First-principles data

When TiNbO4 in #65 is calculated with DFT (PBEsol), the mass per unit volume is 5.145 g/cm^3, the mean distance to the closest neighbouring atom is 1.982 Å, the lattice parameter a is 6.621 Å, the b is 6.756 Å, the c lattice constant is 2.955 Å and the mean distance d_avg of the 6 nearest atoms from the Ti site is 1.976 Å.
We ran DFT (PBEsol) on VNbO4 in #65 (AFM stacking of FM (001) layers) and found that its mass per unit volume is 5.360 g/cm^3 and its mean distance to the closest neighbouring atom is 1.966 Å.
When AlBP2 in #187 is calculated with rev-vdW-DF2, the mass per unit volume is 2.027 g/cm^3, the mean distance to the closest neighbouring atom is 2.104 Å, the lattice parameter a is 3.644 Å, the c lattice constant is 7.106 Å and the mean distance d_avg of the 3 nearest atoms from the Al site is 2.104 Å.
We ran DFT (PBE) on TaTiCSi in #160 and found that its mass per unit volume is 8.200 g/cm^3, its mean distance to the closest neighbouring atom is 2.290 Å, its lattice parameter a is 3.079 Å, its c lattice constant is 19.90 Å and its mean distance d_avg of the 3 nearest atoms from the Ti site is 2.110 Å.